ZnCd3Se4 (P3m1), +4.5% shear deformation between [11-20] and [1-100] by GGA-PBEsol → computed min. direct gap 0.350 eV
ZnSiN2 (R-3m), -3% biaxial strain in the (0001) plane by rSCAN → computed min. direct gap 3.680 eV
TiSnSr2O6 (Pmm2) by HSEsol → computed min. direct gap 4.191 eV
TiSnBa2O6 (P4/mmm), +4.5% shear deformation between [100] and [001] by GGA-PBE → computed min. direct gap 2.552 eV